DFT results

Nb$_{4}$TiC$_{4}$(001) surface [I4/m, no. 87], film 4.4 angstroms in thickness | HSE06 hybrid DFT | computed energy band gap 0.0 eV
Mg3Ga [Pm-3m], (111) surface, 12.4 Å film | HISS | work function 3.8 eV
CrZrB [P4/nmm, no. 129], neutral missing Zr atom, 24-atom supercell | DFT-LDA | DOS within ~0.4 eV of E$_{F}$ 0.680 states/eV per atom | largest on-site spin moment 0.000 μ_B
InTi$_{5}$ [P$\bar{6}$2m, no. 189], neutral missing In atom, 36-atom supercell | r2SCAN meta-GGA | avg. 1NN radial relaxation around the defect (+ outward, − inward) -0.039 angstrom | maximum change in position of a host atom 0.058 angstrom
Ag$_{4}$Y$_{3}$Mg [P4/mmm, no. 123], Sr substitutional on Y (site 3 of 3), on 1 of 12 sublattice sites | SevenNet-0 (machine-learned potential) | substitution energy E$_{sub}$ 0.3 eV
FePd2Ni6 [C2/m], (010) surface, 3.6 Å film | HSE06 hybrid DFT | DOS within ~0.2 eV of E$_{F}$ 0.233 states/eV per atom | spin polarization near the Fermi level -12.27 % | largest on-site spin moment 3.497 μ_B
AuMnSe$_{4}$ [P2/m, no. 10], Cd substitutional on Mn, 12.5% Cd doping | MS0 | DOS within ~0.4 eV of E$_{F}$ 0.226 states/eV per atom | spin polarization near the Fermi level -55.15 % | total magnetization of the cell 14.99 μ_B | largest on-site spin moment 2.734 μ_B
Zn$_{7}$Ni$_{5}$Zr [C2, no. 5], neutral missing Zn atom (next to 4 Ni, 9 Zn and 1 Zr), 26-atom cell, chemical potentials of the pure elements | SevenNet-l3i5 (machine-learned potential) | formation enthalpy 1.2 eV